Simulation summary

## Cs3SnSb3 in Cm
r²SCAN results
mean distance d_avg of the 3 nearest atoms from the Sn site: 2.921 Å

## SnH7N3O3 in P21/c
HSE06+D3 results
mean distance d_avg of the 3 nearest atoms from the Sn site: 1.684 Å